Crystal	Symmetry	Case	Method	Remark	Result
LaNi4Si	No. 65	-	DFT (r2SCAN)	-	electronic DOS in a window of about ±0.2 eV centered on the Fermi energy 0.582 states/eV per atom
W3Co2Al3	P-62m	-	DFT (r2SCAN)	-	electronic DOS in a window of about ±0.2 eV centered on the Fermi energy 0.592 states/eV per atom
PdPtSi2	No. 99	uniaxial strain ∥ [100]: -0.5%	DFT (LDA)	-	electronic DOS in a window of about ±0.2 eV centered on the Fermi energy 0.206 states/eV per atom; mean carrier speed at the Fermi energy 7.119 10⁵ m/s
S2Se2VZr	No. 12	-	rev-vdW-DF2	-	electronic DOS in a window of about ±0.2 eV centered on the Fermi energy 0.543 states/eV per atom; spin polarisation near the Fermi level 75.60 %; largest local spin magnetic moment μ_spin 1.037 μ_B
Pt6SnTa	No. 123	-	rSCAN	-	electronic DOS in a window of about ±0.2 eV centered on the Fermi energy 0.486 states/eV per atom
As2LiNi2	No. 139	-	AM05	-	electronic DOS in a window of about ±0.2 eV centered on the Fermi energy 0.554 states/eV per atom
IrGe	C2/m	-	optPBE-vdW	-	electronic DOS in a window of about ±0.2 eV centered on the Fermi energy 0.361 states/eV per atom
BiGeIn3	No. 11	-	DFT-PBEsol	doubtful	electronic DOS in a window of about ±0.2 eV centered on the Fermi energy 0.461 states/eV per atom
Cu5NiSn2	No. 25	-	hybrid DFT (HSE06)	-	electronic DOS in a window of about ±0.2 eV centered on the Fermi energy 0.241 states/eV per atom
GeO6TeY	No. 149	-	DFT (r2SCAN)	doubtful: the average over energy may be far from the value at the Fermi level itself, and can even change the other way	electronic DOS in a window of about ±0.2 eV centered on the Fermi energy 0.483 states/eV per atom
MoNb2Se3Te3	No. 156	-	rev-vdW-DF2	-	electronic DOS in a window of about ±0.2 eV centered on the Fermi energy 0.616 states/eV per atom
FeMn4Ni4Pt	No. 83	-	DFT-PBEsol	-	electronic DOS in a window of about ±0.2 eV centered on the Fermi energy 0.795 states/eV per atom; spin polarisation near the Fermi level -49.06 %; largest local spin magnetic moment μ_spin 3.457 μ_B; orbital moment m_orb of the most strongly magnetic element 0.014 μ_B; Voigt–Reuss–Hill shear modulus 61.81 GPa; isotropic Young's modulus in the Voigt–Reuss–Hill (VRH) scheme 165.8 GPa
Ag2Al5Ta	No. 139	-	DFT-PBEsol	-	electronic DOS in a window of about ±0.2 eV centered on the Fermi energy 0.320 states/eV per atom; Voigt–Reuss–Hill shear modulus 55.68 GPa; isotropic Young's modulus in the Voigt–Reuss–Hill (VRH) scheme 142.6 GPa; second-order elastic constant C11 182.6 GPa; second-order elastic constant C12 103.6 GPa; second-order elastic constant C13 76.00 GPa
Au2Mo	No. 71	at the lattice parameters of MoPd2	DFT (LDA)	-	electronic DOS in a window of about ±0.2 eV centered on the Fermi energy 1.074 states/eV per atom; mean carrier speed at the Fermi energy 3.253 10⁵ m/s
Al4CuLa2Pt	No. 38	-	PBEsol+U+SOC	-	electronic DOS in a window of about ±0.2 eV centered on the Fermi energy 0.393 states/eV per atom
WC-type NTa	-	-1.2% biaxial strain parallel to (10-10)	hybrid DFT (HSE06)	-	electronic DOS in a window of about ±0.2 eV centered on the Fermi energy 0.021 states/eV per atom; elastic strain energy 8.570 meV per atom; average in-plane stress (tensile positive) -10.92 GPa